Within r²SCAN, Ge4S2SeTe in C2/m is found to have a theoretical band gap of 0.2 eV.